First-principles data

We ran derived from a calculation of effective masses (r²SCAN on HSE06+D3's structure, without spin-orbit coupling) on mercury indium selenide (C2/m) and found that its mean electron mass within the layers in r2SCAN is 0.10 mₑ.

We ran derived from a calculation of effective masses (r²SCAN on HSE06+D3's structure, without spin-orbit coupling) on GaSeBr (Pmn21) and found that its mean electron mass within the layers in r2SCAN is 0.27 mₑ.

We ran r²SCAN on PbSnI4 (Pmc21) and found that its mean electron mass within the layers in r2SCAN is 0.28 mₑ.